compound & system & theory & remark & result \\
\hline
bare molybdenum(110) & reaction Hf(MeCp)2Me2 → HfC12H13* + H* + CH3* + CH3* (in which further bonds part too; Hf(MeCp)2Me2 = dimethylbis(methylcyclopentadienyl)hafnium), 1.12 nm² cell, gas at 10 Pa & transition-state theory on rev-vdW-DF2//r2SCAN+rVV10 & this method missed its lab check on sticking probabilities; a higher saddle may lie on the way; crowded by its periodic images; other bonds change too; the adsorbed molecule has a nearly broken bond & log10 of the net rate per site in s⁻¹, ignoring competing reactions (150 °C) 4.1; log10 of the net rate per site in s⁻¹, ignoring competing reactions (250 °C) 4.1; log10 of the net rate per site in s⁻¹, ignoring competing reactions (350 °C) 4.0; log10 of the net rate per site in s⁻¹, ignoring competing reactions (450 °C) 4.0 \\
amorphous HfO$_{2}$ with 6.7 OH/nm² after O-H* + Ru(cymene)(chd) → O-Ru(cymene)(chd·H)* & reaction Ru(cymene)(chd·H)* + H2 → RuH(cymene)* + chd·H2, 1.19 nm² cell, gas at 10 Pa & transition-state theory on ωB97M-V//r2SCAN+rVV10 & not checked against measurements; a lower path may exist; an unconfirmed saddle; one patch of a glass that a learned potential made; with estimated vibrations & log10 of the net rate per site in s⁻¹, ignoring competing reactions (150 °C) -13.1; log10 of the net rate per site in s⁻¹, ignoring competing reactions (250 °C) -10.0; log10 of the net rate per site in s⁻¹, ignoring competing reactions (350 °C) -8.0; log10 of the net rate per site in s⁻¹, ignoring competing reactions (450 °C) -6.5 \\
O-MoO$_{2}$Br*-bearing hydroxylated monoclinic ZrO$_{2}$(-111) (4.5 bridging OH per nm²), from O-H* + MoO$_{2}$Br$_{2}$ → O-MoO$_{2}$Br* + HBr & reaction MoO2Br* + H2 → MoHOBr(OH)*, 1.33 nm² cell, gas at 10 Pa & transition-state theory on rev-vdW-DF2//r2SCAN+rVV10 & not checked against measurements; the product can fall back, so it assumes a further step that takes 1 s; with estimated vibrations & log10 of the net rate per site in s⁻¹, ignoring competing reactions (150 °C) -18.0; log10 of the net rate per site in s⁻¹, ignoring competing reactions (250 °C) -16.8; log10 of the net rate per site in s⁻¹, ignoring competing reactions (350 °C) -16.0; log10 of the net rate per site in s⁻¹, ignoring competing reactions (450 °C) -15.4 \\
bare ruthenium(0001) & reaction Ru(tmm)(CO)3 → C7H5O3Ru* + H* (by C-H scission; Ru(tmm)(CO)3 = tricarbonyl(trimethylenemethane)ruthenium) at a full inhibitor layer of phenol (bound by phenol → C6H5O* + ½ H2; 2.5 per nm²), 1.57 nm² cell, gas at 10 Pa & transition-state theory on rev-vdW-DF2//r2SCAN+rVV10 & not checked against measurements; assumes that the H is carried off; with estimated vibrations & log10 of the net rate per site in s⁻¹, ignoring competing reactions (150 °C) -21.2; log10 of the net rate per site in s⁻¹, ignoring competing reactions (250 °C) -17.4; log10 of the net rate per site in s⁻¹, ignoring competing reactions (350 °C) -14.8 \\